Computed values

r2SCAN on r2SCAN+rVV10 geometries gives a surface Cu atom (bonded to 9 Cu, and to Cl of the adsorbate; level with the adsorbate-free surface's top heavy atom; one of 8 alike) beside the adsorbed product of the step MoCl4* → MoCl3* + Cl* (earlier: MoCl5 dissociates at its bond to Cl) on bare Cu(111) slab (surface coverage 1.14 nm⁻²) (remark: the product may have lower forms) a Bader charge of Cu (ground state) of 0.15 e, a Bader charge of Cu (with the core hole, counting its charge) of 0.65 e and a range of the initial-state Cu 2p3/2 shifts over the like atoms (highest less lowest) of 0.14 eV.
TASK on r2SCAN geometries predicts that AlP:Ge (F-43m, N_Ge = 7.6×10²⁰ cm⁻³, 3.12% of Al sites) (periodic neutral impurities, r2SCAN lattice of the undoped host, spin-orbit coupling neglected) (remark: the same calculation in HSE06 missed its lab check; the band is ill-defined, so it's taken as rigid; dopant states pin the Fermi level, so the carrier count is an estimate) has a Fermi level above the valence band edge of 2.597 eV.
r2SCAN on r2SCAN+rVV10 geometries gives an N atom (in C6H18N3Ti; bonded to 2 C and Ti, and to In of the surface) of the adsorbed product of the step Ti(NMe2)4 → Ti(NMe2)3* + NMe2* on clean InP(110) (surface coverage 0.68 nm⁻²) (remark: the product may have lower forms) a Bader charge of N (ground state) of -1.25 e, a Bader charge of N (with the core hole, counting its charge) of -1.20 e and an adsorbate's gain of Bader electrons with the core hole (which overstates the charge transfer) of 0.30.
r2SCAN predicts that a vacant O site neighboring substitutional Ge on the Al site in corundum (Al2O3) (total magnetic moment 0 μB for q = +1 and 1 μB for q = 0) has a mass-weighted displacement ΔQ between the charge states (+1/0) of 1.50 amu^½ Å and a largest displacement of an atom between the charge states (+1/0) of 0.15 Å.